We ran r2SCAN+rVV10 on a loss peak (mostly the Si-H stretch of SiH bonded to three Ge) in the infrared difference spectrum (after less before, reacting groups only, field normal to the surface, 20 cm-1 line width) of the step H* + H* → H2(g) (at neighbouring atoms of two dimers in one row (Si-H and Si-H)) on otherwise clean Si0.25Ge0.75(001)-2×1 (2.5 nm² surface cell) (remark: not checked against measurements; the product may have lower forms) and found that its lost infrared intensity, normalised to one cell and quoted for a single line of matching height is 17 km/mol.